Computed values

Cd4Se3S (Pm-3m), -1% biaxial strain in the (001) plane by WC (remark: doubtful) → N(E) within ~0.2 eV of E$_F$ 0.153 states/eV per atom
BaRhAgAs$_2$ (I$\bar{4}$m2), +3% (001) biaxial strain by GGA-PBE → N(E) within ~0.2 eV of E$_F$ 0.611 states/eV per atom, ΔE vs. the undeformed cell 6.227 meV atom⁻¹, avg. in-plane stress (+ = tension) 1.875 GPa
TaReS$_2$Se$_2$ (P3m1) by TPSS → N(E) within ~0.2 eV of E$_F$ 0.732 states/eV per atom
TaNbS$_5$ (Pm) by GGA-PBEsol → N(E) within ~0.2 eV of E$_F$ 0.585 states/eV per atom
WPtO4 (Cmmm) by LAK → N(E) within ~0.2 eV of E$_F$ 0.374 states/eV per atom
TiAl (titanium aluminide) (P$\bar{6}$m2), +2% (0001) biaxial strain by GGA-PBE → N(E) within ~0.2 eV of E$_F$ 1.361 states/eV per atom, average v$_F$ 2.800 10⁵ m/s, ΔE vs. the undeformed cell 6.708 meV atom⁻¹, avg. in-plane stress (+ = tension) 3.455 GPa
InBAsSb (R3m) by GGA-PBEsol (remark: doubtful) → N(E) within ~0.2 eV of E$_F$ 0.329 states/eV per atom
niobium gallium carbide MAX phase (P6$_3$/mmc) by rVV10 → N(E) within ~0.2 eV of E$_F$ 0.454 states/eV per atom
CoNiCu (I4mm) by GGA-PBE → N(E) within ~0.2 eV of E$_F$ 0.845 states/eV per atom, average v$_F$ 3.311 10⁵ m/s, spin polarization near the Fermi level -64.12 %, max. atomic spin moment m$_s$ 1.669 μB
PdPtSbSn (P3m1), same cell size and shape as PdPtSbBi by GGA-PBEsol → N(E) within ~0.2 eV of E$_F$ 0.457 states/eV per atom, average v$_F$ 7.112 10⁵ m/s
LiAu (lithium auride) (Pm$\bar{3}$m), same cell size and shape as LiHg by GGA-PBE → N(E) within ~0.2 eV of E$_F$ 0.224 states/eV per atom, average v$_F$ 10.81 10⁵ m/s, stiffness matrix element C11 13.69 GPa, stiffness matrix element C12 18.54 GPa, stiffness matrix element C44 20.37 GPa
Ti$_2$MoN$_3$ (I4/mmm), 4 GPa by GGA-PBEsol → N(E) within ~0.2 eV of E$_F$ 0.518 states/eV per atom